DFT results

1. a-InGaZnO₄ (low density, 5.53 g/cc), O atom (bonded to 2 Ga and 1 Zn at 1.85 to 1.96 Å), pristine structure from quench run 4: r²SCAN with semicore states (remark: such values missed their lab check; a learned potential made the glass) quadrupole coupling C_Q of ¹⁷O 5.21 MHz